{"formula": "Ru(CO)3 adsorbed on RuAl(110) exposing both Al and Ru atoms", "xc": "rev-vdW-DF2", "longest C-O bond length in the adsorbate [angstrom]": 1.25, "intra-adsorbate Ru–O bond length [angstrom]": 2.16}